compound  case  method  remark  smallest Ta-to-N distance r_min [Å]  average change in bond vectors far from the dopants [Å]
suspended 6-cation-layer-thick TiO2 membrane cut parallel to the (101) plane of anatase (I41/amd)  (2×1) slab cell, clean, 1 Ta-for-Ti and 1 N-for-O substitutions per 39 Å² surface unit cell, dopants in the subsurface cation layer (second from the surface)  r²SCAN+rVV10  not checked against measurements  1.92  0.00